According to r²SCAN, Co2MoGa in Fm-3m, no. 225 has a crystal density of 9.37 g/cm3, an energy relative to competing phases of 49 meV/atom, a cohesive energy of 4.56 eV atom⁻¹ and a density of states at the Fermi energy of 0.67 per eV per atom.
At the r²SCAN level, HgPtF6 in R-3m, no. 166 shows a crystal density of 8.45 g/cm3, an energy relative to competing phases of 65 meV/atom and a cohesive energy of 2.95 eV atom⁻¹. As measured, HgPtF6 (LiSbF6 type, R-3) has a density of 7.55 g/cm³ (powder).
At the r²SCAN+rVV10 level, Na3InBr6 in P-31c shows a crystal density of 3.75 g/cm3, an energy relative to competing phases of 11 meV/atom and a cohesive energy of 2.97 eV atom⁻¹.
At the GGA-PBE level, PbTa2O6 in C2/c, no. 15 shows a crystal density of 9.00 g/cm3, an energy relative to competing phases of 16 meV/atom and a cohesive energy of 6.73 eV atom⁻¹.